Au3In2Ga (Cmcm, orthorhombic) by DFT (r2SCAN) → partial DOS of Au 5d states at EF per eV and Au atom 0.084, partial DOS of In 5s states at EF per eV and In atom 0.11, partial DOS of In 5p states at EF per eV and In atom 0.41, partial DOS of Ga 4s states at EF per eV and Ga atom 0.091, partial DOS of Ga 4p states at EF per eV and Ga atom 0.39